Simulation summary

GLLB-SC predicts that a sheet of SnSSe (remark: doubtful) has an electron effective mass of 0.36 m_0. GGA-PBEsol predicts that Cu2 Ga1 O4 Sc1 in P-3m1 has an electron effective mass of 0.47 m_0. GGA-PBE gives Os1 Ta2 V1 in Fm-3m a volume per atom of 15.9 A^3/atom. GGA-PBE gives Mn in Im-3m (remark: not the ground state) a near-Fermi-level density of states (DOS, window half-width ≈ 0.2 eV) of 2.060 states/eV per atom, a mean Fermi velocity ⟨vF⟩ of 2.537 10⁵ m/s, a spin polarisation near the Fermi level of 58.23 % and a maximum atom-resolved spin moment of 0.907 μB. Experimentally, Mn (α (A12), I-43m) has an ordered moment of 0.5 μB (for Mn, 24g2 site). HSE06@PBE predicts that ordered ZrGe0.5Si0.5O4 in I-4 (+2% isotropic strain within the (100) plane) has a theoretical band gap of 5.82 eV. GGA-PBE gives Ca1 Cd1 O2 in P4/mmm (+2.4% isotropic strain within the (001) plane) a minimum optical phonon frequency ω_min at the Γ point (imaginary modes negative) of 116.9 1/cm. GGA-PBE gives CuPt-ordered In2PAs in R3m (+2% biaxial strain in the (0001) plane, other dimensions held) an energy relative to the unstrained structure of 8.800 meV/atom and an avg. in-plane stress (+ = tension) of 2.370 GPa. DFT-LDA gives Mn1 O4 Rh2 in Fd-3m a maximum atom-resolved spin moment of 4.270 μB. DFT-LDA predicts that a two-dimensional structure of Sc2 Se1 Te2 (remark: doubtful) has an ionization energy of 5.44 eV. GGA-PBEsol predicts that ordered Ba0.5Sr0.5Zr0.5Ti0.5O3 in P4/nmm (remark: doubtful) has a mh* (harmonic average over directions) of 1.212 m_0. rev-vdW-DF2 predicts that C1 Si1 in P6_3/mmc (at 4 gigapascals) has a minimum optical phonon frequency ω_min at the Γ point (imaginary modes negative) of 36.50 1/cm. GGA-PBE gives O6 Pb2 Sn1 Ti1 in Pmm2 an electron effective mass of 0.64 m_0. r²SCAN predicts that Mn1 O3 Ti1 in R3c (remark: doubtful) has an electron effective mass of 2.59 m_0. vdW-DF-cx predicts that Co3 Ni1 Ru1 Si10 in Cm has a near-Fermi-level density of states (DOS, window half-width ≈ 0.4 eV) of 0.351 states/eV per atom. GGA-PBEsol predicts that Cd1 Ge1 O7 Si1 Sn1 in P1 (uniaxial [010] strain of +2.4%) has a theoretical direct band gap of 2.404 eV. GGA-PBEsol predicts that CsPbBrCl2 in P4/mmm has a mh* (harmonic average over directions) of 0.162 m_0.